[r2SCAN] intermetallic Ti4NbRh3 (space group #123): mean Bader basin volume (Ti) = 10.2 Å³, mean Bader basin volume (Nb) = 20.4 Å³, mean Bader basin volume (Rh) = 20.5 Å³
[r2SCAN] Nd2HfS5 (neodymium hafnium sulfide) (space group #62): mean Bader basin volume (Nd) = 18.2 Å³, mean Bader basin volume (Hf) = 12.3 Å³, mean Bader basin volume (S) = 24.6 Å³
[r2SCAN] intermetallic MgTa5Ru6 (space group #71): mean Bader basin volume (Mg) = 4.9 Å³, mean Bader basin volume (Ta) = 13.5 Å³, mean Bader basin volume (Ru) = 18.9 Å³
[r²SCAN+rVV10] C22H12S2 (space group #4): mean Bader basin volume (C) = 10.8 Å³, mean Bader basin volume (H) = 6.5 Å³, mean Bader basin volume (S) = 23.7 Å³
[r2SCAN] Nb6CoAs2 (niobium cobalt arsenide) (space group #189): mean Bader basin volume (Nb) = 15.6 Å³, mean Bader basin volume (Co) = 15.2 Å³, mean Bader basin volume (As) = 19.9 Å³
[r2SCAN] intermetallic Pd9Al2Sn (space group #123): mean Bader basin volume (Pd) = 16.7 Å³, mean Bader basin volume (Al) = 7.3 Å³, mean Bader basin volume (Sn) = 15.3 Å³
[r2SCAN] Rb2LiVO4 (rubidium lithium vanadium oxide) (space group #36): mean Bader basin volume (Rb) = 25.7 Å³, mean Bader basin volume (Li) = 3.0 Å³, mean Bader basin volume (V) = 7.5 Å³, mean Bader basin volume (O) = 18.2 Å³
[r2SCAN] RbCu(SeO4)2 (space group #12): mean Bader basin volume (Rb) = 26.8 Å³, mean Bader basin volume (Cu) = 10.8 Å³, mean Bader basin volume (Se) = 8.0 Å³, mean Bader basin volume (O) = 16.1 Å³
[r2SCAN] CsBiO2 (cesium bismuth oxide) (space group #15): mean Bader basin volume (Cs) = 35.8 Å³, mean Bader basin volume (Bi) = 27.4 Å³, mean Bader basin volume (O) = 17.5 Å³
[r2SCAN] LaSi3 (lanthanum silicide) (space group #194): mean Bader basin volume (La) = 21.5 Å³, mean Bader basin volume (Si) = 19.3 Å³
[r2SCAN] Pt5Ge (platinum germanide) (space group #2): mean Bader basin volume (Pt) = 16.2 Å³, mean Bader basin volume (Ge) = 11.2 Å³
[r2SCAN] intermetallic CeNiSn3 (space group #65): mean Bader basin volume (Ce) = 23.1 Å³, mean Bader basin volume (Ni) = 16.4 Å³, mean Bader basin volume (Sn) = 26.9 Å³
[r²SCAN+rVV10] C20H20Cl14Hg3N4 (space group P-1): mean Bader basin volume (N) = 13.6 Å³, mean Bader basin volume (H) = 5.2 Å³, mean Bader basin volume (Hg) = 23.6 Å³, mean Bader basin volume (C) = 10.3 Å³, mean Bader basin volume (Cl) = 31.2 Å³
[r2SCAN] Sr2Mn3Bi2O2 (strontium manganese bismuth oxide) (space group #139): mean Bader basin volume (Sr) = 18.0 Å³, mean Bader basin volume (Mn) = 14.8 Å³, mean Bader basin volume (Bi) = 38.6 Å³, mean Bader basin volume (O) = 14.8 Å³
[r2SCAN] Cs4TlCa3F12 (cesium thallium calcium fluoride) (space group #229): mean Bader basin volume (Cs) = 33.5 Å³, mean Bader basin volume (Tl) = 19.2 Å³, mean Bader basin volume (Ca) = 11.6 Å³, mean Bader basin volume (F) = 16.2 Å³
[r2SCAN] Rh2PdInB (rhodium palladium indium boride) (space group #123): mean Bader basin volume (Rh) = 16.4 Å³, mean Bader basin volume (Pd) = 15.9 Å³, mean Bader basin volume (In) = 15.7 Å³, mean Bader basin volume (B) = 6.1 Å³
[r2SCAN] LiAgMgCl4 (lithium silver magnesium chloride) (space group #74): mean Bader basin volume (Li) = 3.8 Å³, mean Bader basin volume (Ag) = 23.5 Å³, mean Bader basin volume (Mg) = 5.6 Å³, mean Bader basin volume (Cl) = 30.3 Å³
[r2SCAN] Mo8Cr (space group I4/mmm): mean Bader basin volume (Mo) = 15.7 Å³, mean Bader basin volume (Cr) = 12.0 Å³
[r2SCAN] K3VO(CO3)(O2)2 (space group #8): mean Bader basin volume (K) = 19.4 Å³, mean Bader basin volume (V) = 6.5 Å³, mean Bader basin volume (C) = 3.6 Å³, mean Bader basin volume (O) = 15.3 Å³
[r²SCAN+rVV10] Y8PTe4S3 (space group #166): mean Bader basin volume (Y) = 16.2 Å³, mean Bader basin volume (P) = 30.8 Å³, mean Bader basin volume (Te) = 38.9 Å³, mean Bader basin volume (S) = 27.9 Å³
[r²SCAN+rVV10] Al(NH3)2F3 (space group #12): mean Bader basin volume (Al) = 3.2 Å³, mean Bader basin volume (N) = 14.1 Å³, mean Bader basin volume (H) = 2.9 Å³, mean Bader basin volume (F) = 14.2 Å³
[r²SCAN+rVV10] RbEuHgSe3 (rubidium europium mercury selenide) (space group #63): mean Bader basin volume (Rb) = 28.2 Å³, mean Bader basin volume (Eu) = 18.7 Å³, mean Bader basin volume (Hg) = 24.6 Å³, mean Bader basin volume (Se) = 36.5 Å³
[r2SCAN] CaCo3Ge2 (calcium cobalt germanide) (space group #191): mean Bader basin volume (Ca) = 12.8 Å³, mean Bader basin volume (Co) = 14.7 Å³, mean Bader basin volume (Ge) = 15.9 Å³
[r2SCAN] Rb3ScTa2O8 (rubidium scandium tantalum oxide) (space group #164): mean Bader basin volume (Rb) = 24.9 Å³, mean Bader basin volume (Sc) = 8.6 Å³, mean Bader basin volume (Ta) = 11.7 Å³, mean Bader basin volume (O) = 17.7 Å³
[r2SCAN] PrZr3F15 (praseodymium zirconium fluoride) (space group #160): mean Bader basin volume (Pr) = 15.2 Å³, mean Bader basin volume (Zr) = 9.7 Å³, mean Bader basin volume (F) = 14.7 Å³
[r2SCAN] intermetallic Ti4V2In5 (space group #10): mean Bader basin volume (Ti) = 13.0 Å³, mean Bader basin volume (V) = 16.1 Å³, mean Bader basin volume (In) = 24.6 Å³
[r2SCAN] intermetallic YZr3 (space group #63): mean Bader basin volume (Y) = 19.1 Å³, mean Bader basin volume (Zr) = 27.4 Å³
[r2SCAN] Sc6Ni5Rh (space group Cmmm): mean Bader basin volume (Sc) = 10.7 Å³, mean Bader basin volume (Ni) = 20.2 Å³, mean Bader basin volume (Rh) = 24.2 Å³
[r²SCAN+rVV10] MgSn3Br8 (magnesium tin bromide) (space group #21): mean Bader basin volume (Mg) = 6.0 Å³, mean Bader basin volume (Sn) = 23.2 Å³, mean Bader basin volume (Br) = 39.5 Å³
[r²SCAN+rVV10] TaTcS4 (tantalum technetium sulfide) (space group #6): mean Bader basin volume (Ta) = 11.8 Å³, mean Bader basin volume (Tc) = 13.3 Å³, mean Bader basin volume (S) = 21.2 Å³
[r²SCAN+U] NaU3O8 (sodium uranium oxide) (space group #189): mean Bader basin volume (Na) = 7.8 Å³, mean Bader basin volume (U) = 15.3 Å³, mean Bader basin volume (O) = 15.0 Å³
[r2SCAN] Sc4AsP2 (space group #63): mean Bader basin volume (Sc) = 12.5 Å³, mean Bader basin volume (As) = 33.4 Å³, mean Bader basin volume (P) = 28.8 Å³